Formula & Space group & Case & Functional & Density of states N(E) averaged over approximately E$_{F}$ ± 0.4 eV [states/eV per atom] \\
\hline
LaB$_{12}$ (lanthanum dodecaboride) & Fm-3m & - & rSCAN & 0.081 \\
Li-Mg compound Li$_{2}$Mg & Cmcm & (100) face, slab thickness = 9.8 Å & BLYP & 0.517 \\
W-Ag compound W$_{3}$Ag & Pm-3m & neutral hydrogen in an interstitial position (H$_\text{i}$), 32-site supercell & LDA & 0.544 \\
ordered Si$_{0.5}$Ge$_{0.125}$Sn$_{0.375}$ & P2 & neutral germanium-site vacancy (VGe), 32-site supercell & r2SCAN & 0.162 \\
1T-TaSe2 & P-3m1 & Al substituting for Ta, under -3% of biaxial strain in the (0001) plane, 25% Al & PBE & 0.302 \\
thorium cobalt silicide ThCoSi$_{3}$ & I4mm & - & LDA & 0.377 \\
ordered Sn$_{0.5}$Ge$_{0.5}$ & P3m1 & arsenic substitutional on germanium (AsGe) (site 2 of 3), 1 out of 12 & PBEsol & 0.201 \\
tantalum titanium silicide TaTi$_{3}$Si$_{4}$ & Pmmm & neutral titanium-site vacancy (VTi) (site 3 of 3), 32-site supercell & PBEsol & 0.599 \\